compound & system & functional & remark & net Rh growth per cycle (100 °C) [atoms/nm²] \\
\hline
thermal ALD of Rh on Rh(111) using RhH(CO)₄ and HCOOH & doses: 10 Pa for 2 s then 100 Pa for 10 s, with 5 s purges & a mean-field microkinetic model on r2SCAN+rVV10//rev-vdW-DF2 (worse than guessing on published processes) & this model missed its lab check; the model has no sink for the precursor's carbon, so any that stays limits growth; the slab's lower magnetic state isn't used; unlimited, CVD-like growth from an endless supply of gas & 1.4 \\